r2SCAN predicts that Mg5Zn2O7 (Immm) has a hole eff. mass (directional harmonic avg.) of 1.586 m0.
PBEsol+D3(BJ) gives Al3As2Sb (Cm) a hole eff. mass (directional harmonic avg.) of 0.199 m0.
LDA predicts that SnWO5 (I4mm) (under 12 GPa) (remark: doubtful) has a hole eff. mass (directional harmonic avg.) of 1.453 m0.
WC predicts that TiO2 (P3_121) (remark: doubtful) has a hole eff. mass (directional harmonic avg.) of 1.628 m0. Experiment gives TiO2 (anatase, I41/amd) a hole mass of 0.8 m_e.
r2SCAN gives cubic SrSnO3 (Pm-3m) (under 7.5 GPa) (remark: doubtful) a hole eff. mass (directional harmonic avg.) of 1.031 m0.
r2SCAN gives K3Sb2Cl9 (P321) (+3% biaxial strain in the (0001) plane) a hole eff. mass (directional harmonic avg.) of 0.780 m0, a strain energy of 1.168 meV atom⁻¹ and an average of the two in-plane principal stresses (tension taken as positive) of 0.296 GPa.
r2SCAN gives InGaZnO4 (R3m) a hole eff. mass (directional harmonic avg.) of 1.199 m0.
PBE gives tetragonal HfO2 (remark: doubtful) a hole eff. mass (directional harmonic avg.) of 1.232 m0.